Calculated properties

ScAlN2(110) surface (space group P4/mmm), 10.7 Å film | HSE06 | theoretical E_g (direct) 2.515 eV
orthorhombic dinickel silicide(010) surface, 5.6 Å film | PBEsol | E_surf 2.3 J/m2
Al4PAs3 (space group Pmm2) | PBEsol | bulk modulus 75 GPa
MoSeTe (space group P-6m2), Cl atom occupying a Se lattice site, 1 in 8 | SevenNet-0+D3(BJ) (machine-learned potential) | substitution energy E_sub 0.0 eV
TiTaSi2 (space group P-6m2) | PET-OMAD-S (machine-learned potential) | elastic stiffness coefficient c44 148.7 GPa | Poisson's ratio (Hill) 0.305
TaMoC2 (space group P-6m2) | LDA | E_f -0.2 eV per atom
MgCdSSe (space group P3m1), Al atom occupying a Mg lattice site, 1 in 9 | r2SCAN | theoretical widest band gap in the vicinity of the Fermi level 2.223 eV | theoretical energy separation between the highest filled and lowest empty states 0.000 eV
Hg3O2Cl2(001) surface (space group P2_1/c), 9.6 Å film | PBE+D4 (remark: doubtful: the cells may differ in a second way, such as a distortion that only some of them made, so their differences needn't come from the stated change) | EA 5.2 eV